Simulation summary

We ran PET-OMat-S (machine-learned potential) on a (010)-oriented Al1 Nb1 surface in Cmmm, No. 65 (19.3 Å film) and found that its surface energy per unit area is 1.59 J/m^2.
We ran PBE+D3(BJ) on a (100)-oriented C1 Ge1 Si2 surface in Pmn2_1, No. 31 (4.9 Å film) and found that its work function is 4.87 eV.